Calculated properties

orthorhombic Ba1 S3 (#41), under uniaxial strain of -2.4% in the [010] direction | DFT (r2SCAN) | low-frequency dielectric constant 9.8